At the PET-OMat-S (machine-learned potential) level, ZnN6 (C2) shows an incompressibility of 15 GPa.